At the harmonic transition-state theory on rev-vdW-DF2 level, the elementary step RhCl3* → RhCl2* + Cl* on B-covered Rh(111) with 23.8 preadsorbed B atoms per nm² (lateral cell area: 1.01 nm²) (remark: this method missed its lab check on clean surfaces' barriers; the surface itself rearranges; the layer rearranges into a lower form than its reference; an adsorbed state may be short-lived; it may split as it lands; the layer has a lower arrangement that the search missed; the saddle has no imaginary mode on a rigid slab; counts from the reactant's rearranged layer; the saddle is mainly another motion than the bond's breaking; may be too fast, as any rise to the separated fragments isn't counted) shows a log10 of the forward rate constant in s⁻¹ (200 °C) of 12.2, a log10 of the forward rate constant in s⁻¹ (300 °C) of 12.2 and a log10 of the forward rate constant in s⁻¹ (400 °C) of 12.2. At the harmonic transition-state theory on RPBE//rev-vdW-DF2 level, the reaction HCOOH* → HCO* + OH* on Ir(111) precovered with 1.9 (Cp) per nm² (lateral cell area: 1.61 nm²) (remark: the layer has a lower arrangement that the search missed; the reactant is unbound in this method, so this means little) shows a log10 of the forward rate constant in s⁻¹ (200 °C) of 6.9, a log10 of the forward rate constant in s⁻¹ (300 °C) of 7.7 and a log10 of the forward rate constant in s⁻¹ (400 °C) of 8.3. According to harmonic transition-state theory on RPBE//rev-vdW-DF2, the reaction Ru(Me-amd)2(CO)2* → Ru(CH3NC(CH3)NCH2)(Me-amd)(CO)2* + H* on Ru(0001) precovered with 5.7 NH per nm² (1.59 nm² cell, Me-amd: N,N'-dimethylacetamidinate) (remark: may be too fast, as any rise to the separated fragments isn't counted; the reactant is unbound in this method, so this means little) has a log10 of the forward rate constant in s⁻¹ (200 °C) of 8.7, a log10 of the forward rate constant in s⁻¹ (300 °C) of 9.5 and a log10 of the forward rate constant in s⁻¹ (400 °C) of 10.1. At the harmonic transition-state theory on r²SCAN+rVV10//rev-vdW-DF2 level, the reaction MoH2(cyclo[C(CHCH3)CHCHCHCH])(EtCp)* → MoH2(EtCp)* + cyclo[C(CHCH3)CHCHCHCH]* on Mo(110) (remark: the same calculation in rev-vdW-DF2 missed its lab check on barriers; an adsorbate's ring lies on the surface, and has nearly left its metal) shows a log10 of the forward rate constant in s⁻¹ (200 °C) of 10.2, a log10 of the forward rate constant in s⁻¹ (300 °C) of 10.7 and a log10 of the forward rate constant in s⁻¹ (400 °C) of 11.1.